BaMoO3 in P4/mmm; r2SCAN+U; total magnetic moment per atom: 0.00 μB/atom